Computed values

Q: What does r²SCAN give for TiPtZn (Cmcm)?
A: The ⟨q$_{Bader}$⟩(Ti) is 1.56 e, the ⟨q$_{Bader}$⟩(Pt) is -1.70 e and the ⟨q$_{Bader}$⟩(Zn) is 0.14 e.

Task: estimate the r²SCAN result for Fe$_{3}$SnGe$_{2}$ (P6/mmm).
Answer: ⟨q$_{Bader}$⟩(Fe) 0.11 e, ⟨q$_{Bader}$⟩(Sn) 0.12 e and ⟨q$_{Bader}$⟩(Ge) -0.23 e

Task: estimate the r2SCAN+rVV10 result for Y$_{6}$Ge$_{2}$BiTe$_{3}$ (C2/m).
Answer: ⟨q$_{Bader}$⟩(Y) 1.72 e, ⟨q$_{Bader}$⟩(Ge) -2.16 e, ⟨q$_{Bader}$⟩(Bi) -1.71 e and ⟨q$_{Bader}$⟩(Te) -1.43 e

Q: What does r2SCAN+U give for K3NiNp2O9 (P3m1)?
A: The ⟨q$_{Bader}$⟩(K) is 0.85 e, the ⟨q$_{Bader}$⟩(Ni) is 1.40 e, the ⟨q$_{Bader}$⟩(Np) is 2.85 e and the ⟨q$_{Bader}$⟩(O) is -1.07 e.

Task: estimate the r²SCAN result for Gd4IrIn (F-43m).
Answer: ⟨q$_{Bader}$⟩(Gd) 0.98 e, ⟨q$_{Bader}$⟩(Ir) -2.52 e and ⟨q$_{Bader}$⟩(In) -1.40 e

Q: What does r²SCAN give for Na$_{2}$Mg$_{3}$H$_{8}$ (C2/m)?
A: The ⟨q$_{Bader}$⟩(Na) is 0.86 e, the ⟨q$_{Bader}$⟩(Mg) is 1.67 e and the ⟨q$_{Bader}$⟩(H) is -0.84 e.

Q: What does r²SCAN give for KPrF$_{4}$ (Pnma)?
A: The ⟨q$_{Bader}$⟩(K) is 0.89 e, the ⟨q$_{Bader}$⟩(Pr) is 2.42 e and the ⟨q$_{Bader}$⟩(F) is -0.83 e.

Q: What does r²SCAN give for InCr3S5 (C2/m)?
A: The ⟨q$_{Bader}$⟩(In) is 0.74 e, the ⟨q$_{Bader}$⟩(Cr) is 1.39 e and the ⟨q$_{Bader}$⟩(S) is -0.98 e.

Q: What does r²SCAN give for SrCu$_{2}$O$_{2}$ (I4$_{1}$/amd)?
A: The ⟨q$_{Bader}$⟩(Sr) is 1.57 e, the ⟨q$_{Bader}$⟩(Cu) is 0.50 e and the ⟨q$_{Bader}$⟩(O) is -1.29 e.

Q: What does r²SCAN give for Nb$_{3}$InC (Cmcm)?
A: The ⟨q$_{Bader}$⟩(Nb) is 0.96 e, the ⟨q$_{Bader}$⟩(In) is -0.92 e and the ⟨q$_{Bader}$⟩(C) is -1.95 e.

Q: What does r2SCAN+rVV10 give for Ba$_{6}$Ag$_{2}$Zn (Fmmm)?
A: The ⟨q$_{Bader}$⟩(Ba) is 0.74 e, the ⟨q$_{Bader}$⟩(Ag) is -1.50 e and the ⟨q$_{Bader}$⟩(Zn) is -1.46 e.

Task: estimate the r²SCAN result for SrAg$_{3}$Al (Cmcm).
Answer: ⟨q$_{Bader}$⟩(Sr) 1.38 e, ⟨q$_{Bader}$⟩(Ag) -0.74 e and ⟨q$_{Bader}$⟩(Al) 0.85 e